Calculated properties

## standard-density a-SiO2 network prepared by the bond-switch technique, one HF molecule
rev-vdW-DF2 on r2SCAN+rVV10 geometries results
remark: not checked against measurements; the glass is a bond-switching model
energy of solution at the energetically preferred site (w.r.t. the free gas, negative means bound, median of 5 model cells): -0.48 eV